{"compound": "PtFe2Mn", "space_group": "I-4m2, no. 119", "system": "lattice fixed to that of MoFe2Pt", "method": "GGA-PBEsol", "remark": "doubtful", "net magnetic moment [μB per atom]": 1.83}